Formula  Symmetry  Case  Theory  Remark  Result
germanium  -  gallium–gallium complex (Ga(Ge)–Ga(Ge)), M_tot = 1 μ_B at q = -1, M_tot = 0 μ_B at q = -2  HSE06  the pair isn't bound at some charges  transition level above valence band (-1/-2) 0.22 eV; transition level below conduction band (-1/-2) 0.57 eV
stibnite Sb2S3  Pnma  interstitial Ti  r2SCAN+rVV10 with HSE06 band edges  a lower state may be missing; less sure for a partly filled d or f shell; the guest may have taken a host atom's site  transition level above valence band (+3/0) 1.13 eV; transition level below conduction band (+3/0) 0.69 eV